With PBEsol, we obtain for a (110)-oriented surface of damiaoite (PtIn2) (film thickness 9.0 Å) an electron work function of 4.43 eV.

With r2SCAN+SOC, we obtain for the (100) surface of ThPt2Si2 (P4/nmm) (4.3 Å film) an electron work function of 4.33 eV.

Calculations on a (11-20)-oriented surface of CuCrS2 (copper chromium disulfide) (R3m, #160) (film thickness 6.9 Å) with LDA yield an electron work function of 4.94 eV.

Calculations on the (100) surface of TiTa2W3 (P2/m) (8.4 Å film) with PBE yield an electron work function of 3.87 eV.

With PBE, we obtain for a (101) film of PdPt (about 11 Å thick ({111} on the underlying cubic axes), with Rh for the outermost Pd) an electron work function of 5.43 eV.

With PBE, we obtain for a (110)-oriented surface of Ti2PtAu (P4/mmm, #123) (film thickness 8.0 Å) an electron work function of 4.11 eV.

When In (tetragonal, In type, I4/mmm) is measured, the work function is 4.08 eV. Calculations on the (110) surface of In (I4/mmm) (19.5 Å film) with LDA yield an electron work function of 4.23 eV.

In the lab, NbSi2 (P6222) shows a work function of 4.34 eV. Calculations on the (0001) surface of C40 NbSi2 (P6222) (8.8 Å film) with LDA yield an electron work function of 4.24 eV.